Simulation summary

With r²SCAN+rVV10, we obtain for orthorhombic S₂Cl₂ (sulfur monochloride) (#43) a C44 of 8.5 GPa, a C55 of 6.5 GPa and a C66 of 5.1 GPa.

With r²SCAN, we obtain for orthorhombic Hf₃Ir₂Zn (#65) (remark: metallic, and in good metals electrons carry most of the heat) a ratio of bulk to shear moduli (K/G) of 2.99, a longitudinal wave velocity of 4.11 km s⁻¹, a shear sound velocity of 1.98 km s⁻¹, a mean sound speed of 2.22 km s⁻¹, a T_Debye of 255 K and a minimum lattice thermal conductivity of 0.67 W/m·K.